First-principles data

rev-vdW-DF2 predicts that subsurface interstitial N under the Rh(111) surface (1.8 N atoms/nm², most stable site 2.15 to 4.3 Å deep) has a wavenumber ν̃ of the lowest of three localised nitrogen vibrations in a static lattice of 479 1/cm, a middle of three vibrational eigenfrequencies with only the N atom free to move of 479 1/cm and a vibrational wavenumber of N in the frozen host (highest of its three modes) of 501 1/cm.